When gallium antimonide (GaSb) (P4/mmm) is calculated with r2SCAN, the DOS within ~0.2 eV of E_F is 0.439 states/eV per atom.